Simulation summary

| Formula | System | Theory | Remark | C_Q (e²qQ/h) of ¹⁷O [MHz] | Quadrupolar asymmetry |
|---|---|---|---|---|---|
| reduced-density amorphous InGaZnO₄ (ρ = 5.24 g cm⁻³) | O atom (bonded to 2 Ga and 1 Zn at 1.81 to 1.93 Å), defect-free, quenched sample 2 | DFT-r2SCAN | such values missed their lab check; a learned potential made the glass | 5.35 | 0.18 |